{"formula": "gas-phase reaction Al(C2H5)2I → AlH(C2H5)I + C2H4", "xc": "r2SCAN+rVV10//PBE0-D3(BJ)", "remark": "the same calculation in ωB97M-V missed its lab check", "reaction enthalpy at 298 K [kJ mol⁻¹]": 133.9}
{"formula": "gas-phase reaction BCl3 → BCl2 + Cl", "xc": "RPBE//PBE0-D3(BJ)", "remark": "not checked against measurements", "reaction enthalpy at 298 K [kJ mol⁻¹]": 459.8}
{"formula": "gas-phase reaction Pt(Me-amd)2 + H2O → Pt(OH)(Me-amd) + HMe-amd", "case": "Me-amd: N,N'-dimethylacetamidinato", "xc": "r2SCAN-D4//PBE0-D3(BJ)", "remark": "not checked against measurements", "reaction enthalpy at 298 K [kJ mol⁻¹]": 134.3}
{"formula": "the gas-phase reaction CH2ICHO → CH2CO + HI", "xc": "ωB97M-V//PBE0-D3(BJ)", "remark": "not checked against measurements", "reaction enthalpy at 298 K [kJ mol⁻¹]": 51.1}